First-principles data

- Ru (0001), bare, bis(ethylcyclopentadienyl)ruthenium adsorbed on a full inhibitor layer of benzenethiol (bound by PhSH → C6H5* + S* + ½ H2; 1.9 per nm²), 1.57 nm² cell: rev-vdW-DF2//r2SCAN+rVV10 (remark: not checked against measurements) adsorption energy for molecular (undissociated) adsorption, negative if favorable -0.77 eV
- OH-terminated amorphous SiO$_{2}$ (4.1 OH nm⁻²), HfCl4 adsorbed on a full inhibitor layer of HCOOH (bound by HCOOH + OH* → CHO2* + H2O; 4.1 per nm²), 1.45 nm² cell: HSE06-D3(BJ)//r2SCAN+rVV10 (remark: not checked against measurements; one patch of a glass that a learned potential made; the slab has a lower form) adsorption energy for molecular (undissociated) adsorption, negative if favorable -1.29 eV
- bare Cu(111), bis(cyclopentadienyl)cobalt adsorbed, 0.88 nm² cell: r2SCAN+rVV10 adsorption energy for molecular (undissociated) adsorption, negative if favorable -1.14 eV
- bare TiN(100) slab, MoOCl4 adsorbed on a full inhibitor layer of aniline (bound by aniline → C6H6N* + ½ H2; 4.5 per nm²), less one molecule per cell,, 1.78 nm² cell: r2SCAN+rVV10 (remark: not checked against measurements) adsorption energy for molecular (undissociated) adsorption, negative if favorable -4.21 eV
- W (110), bare, (cyclopentadienyl)tris(dimethylamido)hafnium adsorbed on a full inhibitor layer of methanesulfonic acid (bound by MeSO3H → CH3SO3* + ½ H2; 6.1 per nm²), less one molecule per cell,, 1.48 nm² cell: optB88-vdW//r2SCAN+rVV10 (remark: not checked against measurements) adsorption energy for molecular (undissociated) adsorption, negative if favorable -1.04 eV
- OH-terminated amorphous HfO$_{2}$ (6.7 OH nm⁻²), (cyclopentadienyl)tris(dimethylamido)hafnium adsorbed on a full inhibitor layer of pyrrole (bound by pyrrole + OH* → C4H4N* + H2O; 3.3 per nm²), less one molecule per cell,, 1.19 nm² cell: optB88-vdW//r2SCAN+rVV10 (remark: not checked against measurements; one patch of a glass that a learned potential made) adsorption energy for molecular (undissociated) adsorption, negative if favorable -1.65 eV
- Mo (110), bare, tricarbonyl(cycloheptatriene)molybdenum adsorbed on a full inhibitor layer of trimethoxy(propyl)silane (bound by Si(nPr)(OMe)3 → SiC5H13O2* + CH2O* + ½ H2; 2.0 per nm²), less one molecule per cell,, 1.54 nm² cell: optB88-vdW//r2SCAN+rVV10 (remark: not checked against measurements; a structure isn't fully relaxed) adsorption energy for molecular (undissociated) adsorption, negative if favorable -2.02 eV
- a-Si$_{3}$N$_{4}$ with 4.3 NH$_{2}$/nm² and 4.3 NH/nm², bis(cyclopentadienyl)dimethylhafnium adsorbed on a full inhibitor layer of acetic acid (bound by AcOH + NH2* → C2H3O2* + NH3; 4.3 per nm²), less one molecule per cell,, 1.16 nm² cell: rev-vdW-DF2//r2SCAN+rVV10 (remark: not checked against measurements; one patch of a glass that a learned potential made; the slab has a lower form) adsorption energy for molecular (undissociated) adsorption, negative if favorable -0.80 eV
- OH-terminated amorphous Al$_{2}$O$_{3}$ (7.2 OH nm⁻²), bis(ethylbenzene)molybdenum adsorbed on a full inhibitor layer of aniline (bound by aniline + OH* → C6H6N* + H2O; 4.5 per nm²), 1.11 nm² cell: r2SCAN+rVV10 (remark: not checked against measurements; crowded by its periodic images; one patch of a glass that a learned potential made; the slab has a lower form) adsorption energy for molecular (undissociated) adsorption, negative if favorable -0.76 eV
- amorphous MoO$_{3}$ with an OH density of 4.1 nm⁻², as a model of native Mo oxide, tricarbonyl(2,3-dimethylbutadiene)ruthenium adsorbed, 1.46 nm² cell: HSE06-D3(BJ)//r2SCAN+rVV10 (remark: not checked against measurements; an electron probably moves on adsorption; one patch of a glass that a learned potential made) adsorption energy for molecular (undissociated) adsorption, negative if favorable -0.85 eV
- hydroxylated monoclinic ZrO2(-111), with 4.5 bridging OH per nm², H2O adsorbed on a full inhibitor layer of acetylacetone (enol) (bound by Hacac + OH* → C5H7O2* + H2O; 3.0 per nm²), 1.33 nm² cell: HSE06-D3(BJ)//r2SCAN+rVV10 (remark: r2SCAN+rVV10 missed its lab check on layers' densities and losses) adsorption energy for molecular (undissociated) adsorption, negative if favorable -0.75 eV